Formula; Method; Remark; H(TS) − ΣH(isolated starting reactants) at 298 K for step 2 of 2 on the singlet path [kJ/mol]
ligand redistribution HfF4(g) + SiH2Cl2(g) → HfHF3(g) + SiHCl2F(g); PBE0-D3(BJ)//ωB97X-D3(BJ); not checked against measurements; 64.7
the gas-phase ligand exchange TiCpCl3 + AlH3 → TiHCpCl2 + AlH2Cl; PBE0-D3(BJ)//ωB97X-D3(BJ); not checked against measurements; -78.1